First-principles data

Compound; Symmetry; Functional; Calculated band-gap energy [eV]
Li₃Ag₂AuGa₄Al₂O₁₂; C2/m; an optimally tuned hybrid with spin-orbit coupling; 3.7
LiGdHg₁₆Be₂Se₂₀; P4̄; HSEsol; 0.8